B on the Si site at the (101) twin boundary in MnP-type NiSi, areal solute density 0.99 atoms/nm²; r²SCAN (remark: not checked against measurements; a lower structure may exist); minimum E_seg with respect to an equivalent bulk NiSi site (negative if bound) -0.17 eV